According to r2SCAN, LuTl3B (Pm-3m) has a formation energy per atom of 0.65 eV/atom.

According to r2SCAN, Li3Ti2V2O8 (C2/m) has a formation energy per atom of -2.79 eV/atom.

At the r2SCAN+rVV10 level, PCl3 (Pnma) shows a formation energy per atom of -0.87 eV/atom.

At the PBE0 level, BaHfF6 (R-3) shows a formation energy per atom of -4.04 eV/atom.

At the PBE level, YMg3NiSi2 (P4/nmm) shows a formation energy per atom of -0.42 eV/atom.

According to HSE06, Ra2BiTaO6 (C2) has a formation energy per atom of -2.48 eV/atom.

At the r2SCAN level, La2CuGaO6 (I4/m) shows a formation energy per atom of -2.58 eV/atom.

According to r2SCAN+rVV10, TlBe2F5 (P31m) has a formation energy per atom of -3.13 eV/atom.